Within PBEsol on rescaled r2SCAN geometries, a chlorine interstitial defect in orthorhombic rhodium silicide (RhSi) (space group Pnma) (lowest-energy site, Cl referenced to gas-phase Cl₂) (remark: not checked against measurements) is found to have a solution energy (without zero-point energy) of 4.90 eV and a solution energy (with zero-point energy from r2SCAN) of 4.94 eV.

Within RPBE on r2SCAN geometries, a nickel interstitial defect in hexagonal tantalum diboride (TaB₂) (space group P6/mmm) (remark: not checked against measurements; it pushes an atom of B off its site) is found to have a solution energy (against bulk Ni) of 4.04 eV.

One H2O molecule in amorphous ZnSnO₃ network (site of lowest insertion energy in one supercell, nearest atom of the unperturbed glass 1.18 Å from its center, tightest contact H–O 1.39 Å) was studied in r2SCAN+rVV10 (remark: not checked against measurements; a learned potential made the glass; bonds of the glass change; for the intact gas, which may also react with the glass; the energy may include a settling of the glass), where its solution energy (from the free gas, negative if bound) equals -0.59 eV and its zero-point correction to the solution energy equals 0.10 eV.

An iodine interstitial defect in trigonal Ni₂Al₃ (space group P3̄m1) (energetically most favorable site, I from gaseous I2 dislodges Al and takes its place, 6 Ni and 6 Al around I, host Al moved off regular sites) was studied in DFT-r2SCAN (remark: not checked against measurements; the lowest interstitial has a host atom off its site, which may take a high barrier to reach; in the undisturbed crystal it would dissolve less, bind to vacancies much more strongly and perhaps move faster), where its solution energy (without zero-point energy) equals 4.44 eV and its solution energy (with zero-point energy) equals 4.46 eV.

an extra Ti atom in amorphous HfAl2O5 (charge +1, Fermi level at mid-gap, mean over cells' lowest sites) was studied in HSE06 on r2SCAN geometries (remark: not checked against measurements; a learned potential made the glass; charge or spin leaves the guest in some cells; the glass settled further in some cells), where its solution energy (against a free Ti atom) equals -4.21 eV.

The V_B–H complex in hexagonal niobium diboride (NbB₂) (space group P6/mmm) (H adjacent to 1 B, relative to the vacancy-free host and H₂ gas, pure B as reservoir for the removed B) was studied in DFT-r2SCAN (remark: not checked against measurements; the real crystal is probably full of vacancies, unlike this ideal one), where its solution energy (without zero-point energy) equals 0.99 eV and its solution energy (with zero-point energy) equals 1.07 eV.

The V_N–I complex in tetragonal dititanium nitride (Ti₂N) (space group P4₂/mnm) (I (8 Ti, 3 N neighbours), host Ti moved off lattice sites, vacancy formation included, I vs. HI minus released H₂, N vs. elemental N) was studied in PBEsol on rescaled r2SCAN geometries (remark: not checked against measurements), where its solution energy (without zero-point energy) equals 9.73 eV and its solution energy (with zero-point energy from r2SCAN) equals 9.76 eV.

A chlorine interstitial defect in tetragonal Nb₄N₃ (space group I4/mmm) (Cl absorbed from Cl₂ gas into its preferred site, coordinated to 6 Nb and 12 N) was studied in PBEsol on rescaled r2SCAN geometries (remark: not checked against measurements), where its solution energy (without zero-point energy) equals 2.51 eV and its solution energy (with zero-point energy from r2SCAN) equals 2.55 eV.

Within DFT-r2SCAN, a bismuth dopant on a hafnium site in cubic hafnium nitride (HfN) (space group Fm3̄m) (remark: not checked against measurements) is found to have a solution energy (against bulk Bi and bulk Hf) of 8.04 eV.

Within PBEsol on r2SCAN geometries, a chromium dopant on a titanium site in orthorhombic titanium monosilicide (TiSi) (space group Pnma) (remark: not checked against measurements) is found to have a solution energy (against bulk Cr and bulk Ti) of 1.85 eV.

Within optB86b-vdW on r2SCAN geometries, a manganese dopant on a molybdenum site in hexagonal molybdenum phosphide (MoP) (space group P6̄m2) (rich limits from the elemental reference phases or the onset of spontaneous vacancy formation, neglecting secondary compound phases) (remark: not checked against measurements) is found to have a solution energy (Mo-rich, Mn from bulk Mn) of 0.89 eV and a solution energy (P-rich, Mn from bulk Mn) of -0.48 eV.

Within HSE06 on r2SCAN geometries, an extra Ca atom in phosphosilicate glass with one P to eight Si (charge +1, Fermi level at mid-gap, mean over cells' lowest sites) (remark: not checked against measurements; the glass is a bond-switching model; charge or spin leaves the guest in some cells) is found to have a solution energy (against a free Ca atom) of -3.26 eV.